First-principles data

tetragonal Ag-Au-In compound AgAuIn₄ (No. 123) (keeping the NiAuIn₄ lattice) was studied in r2SCAN, where its DOS within ~0.2 eV of EF equals 0.299 states/eV per atom, its Drude ħω_p (rms average over x, y and z) equals 7.947 eV, its basal-plane Drude plasma energy ħω_p equals 7.925 eV, its unscreened plasma frequency along c equals 7.989 eV, its orientationally averaged ρλ figure of merit equals 10.56 10⁻¹⁶ Ω m² and its product of resistivity and electron mean free path in the ab plane equals 10.78 10⁻¹⁶ Ω m².
wurtzite-derived Zn₂PN₃ (+1% axial strain in the [100] direction) was studied in LDA, where its elastic strain energy equals 0.911 meV atom⁻¹ and its longitudinal stress in uniaxial tension (+) or compression (−) equals 2.836 GPa.